Pt2Ge [I4/mmm] by r²SCAN -> density of states within about 0.2 eV of the Fermi level 0.254 states/eV per atom, mean Fermi velocity 10.85 10⁵ m/s
MoRh2Al [P4/mmm] by r2SCAN+rVV10+SOC -> density of states within about 0.2 eV of the Fermi level 0.331 states/eV per atom, mean Fermi velocity 5.828 10⁵ m/s
BaCu2AsP [I4mm] by rSCAN -> density of states within about 0.2 eV of the Fermi level 0.491 states/eV per atom
Al5GaSn [P4/mmm], in the unit cell of Mg5GaSn by OFR2 -> density of states within about 0.2 eV of the Fermi level 0.456 states/eV per atom